First-principles data

[hybrid DFT (HSE06)] Al7ScN8 in Cm, Cl(i) center, alloy with an ordered atomic arrangement (remark: the guest may have taken a host atom's site): distance from the Cl atom to its nearest neighbour, Al (charge +3) = 2.29 Å, distance from the Cl atom to its nearest neighbour, Al (charge +2) = 2.30 Å
[hybrid DFT (HSE06)] rhombohedral perovskite lanthanum aluminate, Cl(O) center: distance from the Cl atom to its nearest neighbour, Al (charge +1) = 2.22 Å, displacement of the Cl atom from the lattice site (charge +1) = 0.12 Å
[hybrid DFT (HSE06)] Al7BN8 in Cm, Cl on N's site, an ordered alloy, on the 2a site with 1 B + 3 Al neighbours at a mean 1.83 Å (remark: this charge state isn't settled): distance from the Cl atom to its nearest neighbour, Al (charge +2) = 2.23 Å, displacement of the Cl atom from the lattice site (charge +2) = 0.18 Å, distance from the Cl atom to its nearest neighbour, Al (charge 0) = 2.22 Å, displacement of the Cl atom from the lattice site (charge 0) = 0.05 Å, distance from the Cl atom to its nearest neighbour, B (charge -2) = 1.78 Å, displacement of the Cl atom from the lattice site (charge -2) = 1.65 Å